{"compound": "LaAg3Zn2", "space_group": "P63/mmc", "method": "HSE06", "remark": "doubtful: it includes the strain energy of another functional's geometry", "ΔE_f [eV/atom]": -0.22}
{"compound": "Be2Si2PAs3", "space_group": "C2", "method": "WC", "ΔE_f [eV/atom]": -0.25}
{"compound": "La4Pd2Ag5", "space_group": "P2/m", "method": "PBEsol", "ΔE_f [eV/atom]": -0.39}
{"compound": "Ir2NiRu5Cu4", "space_group": "Cm", "method": "PBEsol", "ΔE_f [eV/atom]": 0.15}
{"compound": "Zr8C5N3", "space_group": "R-3m", "method": "LDA", "remark": "doubtful: it includes the strain energy of another functional's geometry", "ΔE_f [eV/atom]": -1.46}
{"compound": "AgSnAsTe3", "space_group": "P21/m", "method": "SCAN+rVV10", "ΔE_f [eV/atom]": -0.05}
{"compound": "Nb4B2SnS", "space_group": "P-6m2", "method": "PET-MAD-S 1.6 (machine-learned potential)", "ΔE_f [eV/atom]": -0.77}
{"compound": "Mg3In2Ga", "space_group": "Cmmm", "method": "HSE06", "remark": "doubtful: it includes the strain energy of another functional's geometry", "ΔE_f [eV/atom]": -0.11}